1. YPtSn [P-62m]: r²SCAN phonon energy ħω below which 50% of the resistivity ρ(77 K) arises 9.7 meV
2. Ga(SO4)F [P-1], T = 600 K: r²SCAN κ_lat 2.3 W/(m·K), phonon thermal conductivity of the isotopically pure crystal 2.3 W/(m·K), lattice thermal conductivity of a polycrystal with 100 nm grains 2.1 W/(m·K), phononic thermal diffusivity 0.73 mm²/s, C_V per unit volume 3.12 MJ/(m³ K), heat-capacity-weighted anharmonic linewidth (% of frequency) 4.4